Calculated properties

Crystal & Symmetry & Theory & Result \\
\hline
InBr$_{2}$Cl & C2 & optB88-vdW & cell volume per atom 29.1 Å^3/atom \\
LuNa$_{3}$Br$_{6}$ & R3 & r²SCAN & static ε$_{r}$ 6.4 \\